DFT results

monoclinic intermetallic CuZr2 (C2/m, #12) | EAM (force field) (remark: without LO-TO splitting) | top optical phonon: 204 cm⁻¹
rhombohedral HfSeH2 (R-3m, #166), -1% biaxial strain in the (0001) plane | HSE06+D3 (remark: without LO-TO splitting) | top optical phonon: 1449 cm⁻¹
cubic intermetallic CrAl (Pm-3m, #221) | r²SCAN (remark: not the ground state; without LO-TO splitting) | top optical phonon: 330 cm⁻¹
SbSBr (C2/m), at 8 GPa | rVV10 (remark: without LO-TO splitting) | top optical phonon: 324 cm⁻¹
hexagonal intermetallic ZrNi2Zn3 (P6/mmm, #191) | N12 (remark: without LO-TO splitting) | top optical phonon: 336 cm⁻¹
C2MgN2S2 (P21/c) | HSE06+D3(BJ) (remark: without LO-TO splitting) | top optical phonon: 2233 cm⁻¹
Rb2Cu2HfS4 (C222), -1.5% uniaxial strain along [001] | r²SCAN (remark: without LO-TO splitting) | top optical phonon: 387 cm⁻¹
cubic BaSiO3 (Pm-3m, #221), on the lattice of SrSiO3 | optPBE-vdW (remark: without LO-TO splitting) | top optical phonon: 585 cm⁻¹
trigonal Ta2WSiC4 (P3m1, #156), +1.6% biaxial strain in the (0001) plane, other dimensions held | HSE06 (remark: without LO-TO splitting) | top optical phonon: 713 cm⁻¹
monoclinic AsFCl2 (Cm, #8), at 4.5 GPa | rVV10 (remark: without LO-TO splitting) | top optical phonon: 448 cm⁻¹
tetragonal SrZnW2O8 (strontium zinc tungsten oxide) (I-4, #82) | SevenNet-l3i5 (machine-learned potential) (remark: without LO-TO splitting) | top optical phonon: 866 cm⁻¹
cubic Na2CdZnF6 (sodium cadmium zinc fluoride) (Fm-3m, #225) | PET-MAD-S 1.6 (machine-learned potential) (remark: without LO-TO splitting) | top optical phonon: 564 cm⁻¹
Hf4W (I4/m) | r²SCAN (remark: without LO-TO splitting) | top optical phonon: 160 cm⁻¹
cubic Rb3TeF (Pm-3m, #221), +1% biaxial strain in the (001) plane | PBEsol (remark: without LO-TO splitting) | top optical phonon: 195 cm⁻¹
orthorhombic TiZrGe (titanium zirconium germanide) (Ima2, #46) | PBEsol (remark: without LO-TO splitting) | top optical phonon: 302 cm⁻¹
YSc2InN4 (I4/mmm) | PET-OMAD-S (machine-learned potential) (remark: without LO-TO splitting) | top optical phonon: 546 cm⁻¹